Calculated properties

At the DFT (PBEsol) level, Co at the [1-100](11-22) STGB in hcp Ru (tilt axis [1-100], boundary plane (11-22)) (solute concentration at the boundary of 1 atom/0.95 nm²) (remark: the same calculation in r2SCAN missed its lab check) shows an impurity segregation energy from substitutional solution in bulk ruthenium, energetically most favourable site (negative if bound) of -0.10 eV.
According to DFT (PBEsol), W at the coincidence interface of Ru(0001) with Ta-terminated WC-type TaN(0001) (one solute atom per 1.01 nm², matched at 16:13 surface cells, rotated by 13.9°, TaN strained by 2.2% and 2.2%) (remark: not checked against measurements; an idealized interface, with no sites tried inside the TaN) has an impurity segregation energy from substitutional solution in bulk ruthenium, energetically most favourable site (negative if bound) of -0.13 eV.